First-principles data

Q: What does PET-MAD-S 1.6 (machine-learned potential) give for monoclinic Al2MoNbW12 (C2/m, monoclinic)?
A: The formation energy from the elements is 0.02 eV/atom.

Q: What does DFT-PBEsol give for Zn2CdS2Se (Cmc21)?
A: The formation energy from the elements is -0.71 eV/atom.

Task: estimate the hybrid DFT (HSE06) result for rhombohedral As7GaIn6 (R3m, rhombohedral).
Answer: formation energy from the elements -0.36 eV/atom

Q: What does DFT (r2SCAN) give for orthorhombic AsB8P6Sb (Amm2, orthorhombic)?
A: The formation energy from the elements is -0.29 eV/atom.